DFT results

With r2SCAN+rVV10, we obtain for the band of the O-H stretch of weakly hydrogen-bonded OH bonded to Hf and Si (one mode per cell) at the reacting site after the step Hf-O-H* + AlMe3 → Hf-O-AlMe2* + CH4 (earlier: HfCl4 binds at O-H and loses Cl as HCl, then H2O replaces the grafted group's Cl with OH, releasing HCl (three times)) on α-cristobalite SiO2(101) with 4.9 single silanols per nm² (1.6 nm² cell) (remark: such values missed their lab check in r2SCAN+rVV10; the product may have lower forms) an ω<sub>harm</sub> of 3634 cm^-1 and a harmonic wavenumber ν̃ of the deuterated analogue (D instead of H) of 2645 cm^-1.